formula; symmetry; system; method; mean ε_trans [%]
GeGa4Te7; P-3m1; uniaxially strained by -2% along [1-100]; rev-vdW-DF2; 1.264
Ga3AlN4; P3m1; -0.8% uniaxial strain along [0001]; PBEsol; 0.162
In2AlP3; P3m1; uniaxially strained by -0.8% along [0001]; PBE; 0.176
ScBiAl2O6; R3; +1.6% uniaxial strain along [0001]; PBE; -0.231
ZrTiN2; R-3m; -1.2% uniaxial strain along [11-20]; PBE; 0.308
CuAu-ordered Ga2PAs; P-4m2; +0.5% uniaxial strain along [001]; PBEsol; -0.149
Nb2Si3C5; R3m; +2% uniaxial strain along [0001]; PBEsol; -0.422
PbHfO3; P4mm; uniaxially strained by +0.8% along [001]; PBEsol; -0.226